First-principles data

At the MACE-MPA-0 (machine-learned potential) level, tetragonal Ta3Ru2Al (P4/mmm) shows a formation energy per atom of -0.28 eV atom⁻¹.